{"formula": "2H-ZnS", "case": "temperature: 900, doping: 20", "xc": "scattering in proportion to the density of states in r2SCAN", "S (n-type, 10²⁰ cm⁻³, 900 K, τ ∝ 1/DOS) [μV/K]": -44, "thermoelectric power for 10²⁰ holes/cm³ at 900 K in the DOS scattering model [μV/K]": 282}